{"formula": "(100) surface of Si0.5Ge0.5 in the 2×1 reconstruction with one Cl at each end of every dimer", "case": "etch step Cl2(g) → Cl (held as an anion, near the surface but with no covalent bond to it) + Cl (on the site's neighbour Ge and the site's own Si), with the surface's Ge-Si (the named bond) parted (the first reaction of Cl2 near the Si-Ge dimer bond of (*Ge)2(*GeCl)SiCl), near the site: one Ge that starts bonded to Cl at 2.16, Si at 2.40, Si at 2.41 and Si at 2.46 Å, 1.22 nm² cell", "xc": "r2SCAN+rVV10", "remark": "one random arrangement of the alloy", "ZPE correction to E_a (adsorbed state → TS) [eV]": 0.00, "change in zero-point energy from the separated reactants to the transition state [eV]": 0.01, "ZPE(adsorbed reactant state) − ZPE(separated reactants) [eV]": 0.01, "ΔZPE of reaction, from isolated reactants to product [eV]": 0.03}
{"formula": "hydroxylated α-Al2O3 substrate, (0001) face, bridging OH site density 15.3 nm⁻²", "case": "reaction O-SiMe3* + [AlMe2(OiPr)]2 → O-Al2Me3(OiPr)2* + SiMe4 (inhibitor's displacement; following O-H* + SiMe3(NMe2) → O-SiMe3* + HNMe2; the grafted Si is bonded to one O of the surface), 1.37 nm² cell", "xc": "r2SCAN+rVV10", "zero-point vibrational energy (ZPVE) correction to the barrier height, measured from the adsorbed state [eV]": -0.04, "ZPE correction to the apparent activation barrier, measured from the separated reactants [eV]": -0.04, "change in the pre-reaction adsorption energy on including ZPE [eV]": 0.00, "change in zero-point energy from the separated reactants to the separated products [eV]": 0.02}
{"formula": "Si(001) 2×1 surface without co-adsorbates", "case": "reaction SbH2* → SbH* + H* (decomposition of an adsorbed fragment; the group's H moves to a surface Si atom that is three or more bonds from its site, and its Sb atom bonds to a surface Si atom that is bonded to its site) at the two atoms of one dimer (Si-SbH2 and Si-H), 2.36 nm² cell", "xc": "r2SCAN+rVV10", "remark": "a bare dimer is flat rather than buckled in some state; its electronic state is in doubt", "zero-point correction to the activation barrier from an intermediate [eV]": -0.02}
{"formula": "AlN(10-10), with one NH2 on each top Al and one H on each top N", "case": "reaction N-H* + N-Ta(NH2)4* → (N)2Ta(NH2)3* + NH3 (condensation; following N-H* + TaCl5 → N-TaCl4* + HCl and then N-TaCl4* + NH3 → N-TaCl3(NH2)* + HCl and then N-TaCl3(NH2)* + NH3 → N-TaCl2(NH2)2* + HCl and then N-TaCl2(NH2)2* + NH3 → N-TaCl(NH2)3* + HCl and then N-TaCl(NH2)3* + NH3 → N-Ta(NH2)4* + HCl; the grafted Ta is bonded to one N of the surface), 0.93 nm² cell", "xc": "r2SCAN+rVV10", "remark": "a surface group had already gained or lost an atom, unlike in the equation; the starting fragment isn't quite the equation's", "zero-point correction to the activation barrier from an intermediate [eV]": -0.10}
{"formula": "amorphous Si3N4 with 4.3 F and 4.3 NH per nm²", "case": "etch step (*N)SiF3 + CH3F(g) → *N(CH3) + SiF4(g) (CH3F breaking the last Si-N back bond; once the site has reacted with 2 HF), at the Si that starts bonded to F at 1.57, F at 1.58, F at 1.58 and N at 1.67 Å, whose 1.67 Å bond breaks, 1.16 nm² cell", "xc": "r2SCAN+rVV10", "remark": "one patch of a glass that a learned potential made; one site of one small amorphous model; the surface is metastable, as it has a lower form", "ZPE correction to E_a (adsorbed state → TS) [eV]": -0.05, "change in zero-point energy from the separated reactants to the transition state [eV]": -0.02, "ZPE(adsorbed reactant state) − ZPE(separated reactants) [eV]": 0.03}
{"formula": "amorphous SiO2 with 1.4 free OH per nm²", "case": "etch step (*O)3SiF + HF(g) → (*O)2SiF2 + *OH (HF breaking the Si-O back bond, with a neighbouring group of the surface as the proton's relay), at the Si that starts bonded to F at 1.58, O at 1.63, O at 1.63 and O at 1.65 Å, whose 1.63 Å bond breaks, 1.45 nm² cell", "xc": "r2SCAN+rVV10", "remark": "one patch of a glass that a learned potential made; one site of one small amorphous model; other bonds change too; the surface is metastable, as it has a lower form", "ZPE correction to E_a (adsorbed state → TS) [eV]": -0.07, "change in zero-point energy from the separated reactants to the transition state [eV]": 0.03, "ΔZPE of reaction, from isolated reactants to product [eV]": 0.08}
{"formula": "LiF(100)", "case": "ligand transfer F* + HBr → Br* + HF, which hands Br to a top Li atom (originally bonded to 5 F), 1.18 nm² cell", "xc": "r2SCAN+rVV10", "remark": "the saddle may be that of another motion", "ΔZPE of activation from the adsorbed state [eV]": 0.05, "zero-point vibrational energy correction to the TS energy, with separated reactants as the zero of energy [eV]": 0.09}
{"formula": "bare Ge(100), with buckled dimers (p(2×2))", "case": "reaction ZrCp(NMe2)3 → Zr(C5H5)(NMe2)2* + NMe2* (dissociative adsorption), 1.28 nm² cell", "xc": "r2SCAN+rVV10", "remark": "the saddle covers only a later part of the step", "zero-point contribution to the forward activation energy, from the start of the path [eV]": -0.02, "ZPE correction to the apparent activation barrier, measured from the separated reactants [eV]": 0.05}